With PBEsol, we obtain for BiGaPAs (P3m1) (on the lattice of InGaPAs) (remark: doubtful) a density of states within about 0.2 eV of the Fermi energy of 0.316 states/eV per atom and a mean Fermi speed of 5.347 10⁵ m/s.